First-principles data

When PtTe₁₅O₄₈ (R3̄, no. 148) is calculated with r2SCANh, the calculated density is 6.57 g/cm³ and the energy relative to competing phases is 43 meV per atom.
When 1T-cobalt diselenide is calculated with DFT (r2SCAN), the calculated density is 6.58 g/cm³, the energy relative to competing phases is 50 meV per atom, the cohesion energy is 3.55 eV atom⁻¹ and the DOS at E_F is 0.55 per eV per atom. Experimentally, CoSe2 (Pa-3) has a density of 7.1618 g/cm³ (300 K).
We ran DFT (r2SCAN) on VMo₂C₂ (Cmcm, no. 63) and found that its calculated density is 8.22 g/cm³, its energy relative to competing phases is 102 meV per atom, its cohesion energy is 6.46 eV atom⁻¹ and its DOS at E_F is 0.51 per eV per atom.
We ran r2SCAN+rVV10 on barium boride (Pm3̄m, no. 221) and found that its calculated density is 4.34 g/cm³, its energy relative to competing phases is -515 meV per atom and its cohesion energy is 6.23 eV atom⁻¹. Experiment gives it a density of 4.26 g/cm³ (CaB6 type).
We ran r2SCAN+U on Rb₂NaCeF₆ (Fm3̄m, no. 225) and found that its calculated density is 4.02 g/cm³ and its energy relative to competing phases is 42 meV per atom.
When cobalt(III) oxyhydroxide (Pnma, no. 62) is calculated with r2SCAN+U, the calculated density is 5.40 g/cm³ and the energy relative to competing phases is 22 meV per atom. Experiment gives CoO(OH) (R-3m) a density of 4.6 g/cm³.
We ran r2SCAN+rVV10 on Al₃SbP₂ (I4̄m2, no. 119) and found that its calculated density is 3.18 g/cm³, its energy relative to competing phases is 63 meV per atom and its cohesion energy is 4.03 eV atom⁻¹.
When HgSn6As18 (R-3m) is calculated with r2SCAN+rVV10, the calculated density is 5.91 g/cm³, the energy relative to competing phases is 46 meV per atom, the cohesion energy is 3.08 eV atom⁻¹ and the DOS at E_F is 0.24 per eV per atom.